SevenNet-0 (machine-learned potential) predicts that PtRu (P4/nmm, #129) has a lowest optical phonon at the zone centre (negative if imaginary) of 63.52 cm⁻¹.